First-principles data

Within r2SCAN meta-GGA, a P_Al center in corundum (aluminium oxide) (μ_tot(q = +2) = 0 μB, μ_tot(q = +1) = 1 μB) (remark: one charge is never the lowest (negative U); such barriers missed their lab check, and real ones can be far lower) is found to have a height of the crossing point above the initial-state minimum in the configuration coordinate diagram, hole capture at q = +1 of 0.48 eV. Within r2SCAN meta-GGA, Ag substituting for Si at the Σ11 (113)[1-10] symmetric tilt grain boundary in fluorite CoSi2 (substituting for Si 1.4 Å from the boundary plane, one solute atom per 0.94 nm²) (remark: not checked against measurements) is found to have a solute binding energy relative to a substitutional site in bulk CoSi2, negative if bound of -1.42 eV. an unsupported (101) nanosheet comprising 8 cationic layers of orthorhombic Pca21-Hf0.5Zr0.5O2 (polar axis along c, alternating Hf and Zr planes, 3 H2O adsorbed per 37 Å² surface cell on each side) was studied in r²SCAN+rVV10 (remark: not checked against measurements; it may have no barrier to the lower form; only metastable), where its deviation of the cation interplanar spacing d_7,8 from its bulk value (planes indexed from the surface with positive polarization charge) equals 2.3 %. Within transition-state theory on optB88-vdW//r²SCAN+rVV10, the reaction Hf(NMe2)4 → C8H23HfN4* + H* (by C-H scission; Hf(NMe2)4 = tetrakis(dimethylamido)hafnium) at a full inhibitor layer of butyl(dimethylamino)dimethylsilane (bound by SiMe2(nBu)(NMe2) → SiC8H20N* + ½ H2; 2.0 per nm²), less one molecule per cell, on pristine W(110) (supercell area 1.48 nm², p_gas = 10 Pa) (remark: not checked against measurements; other bonds change too; with estimated vibrations) is found to have a log10 of the back-reaction rate constant in s⁻¹ at 250 °C of 0.2.